First-principles data

Calculations on atomic oxygen on clean a-HfO2 (adsorbate surface density 0.84 × 10¹⁸ m⁻²) with HSE06-D3//r2SCAN+rVV10 (remark: not checked against measurements; one small patch, and a learned potential made the glass) yield an adsorbate binding energy E_b (more negative = stronger binding) of -2.61 eV and an adsorption energy relative to ½ O2 of 0.10 eV.